Tl2HgCdInTa3O14 [C2/c] was studied in DD-RSH-CAM with spin-orbit coupling, where its calculated DD-RSH-CAM minimum direct gap minus fundamental gap equals 0.00 eV.

AgMgInSe3 [Cm] was studied in DD-RSH-CAM with spin-orbit coupling, where its calculated DD-RSH-CAM minimum direct gap minus fundamental gap equals 0.02 eV.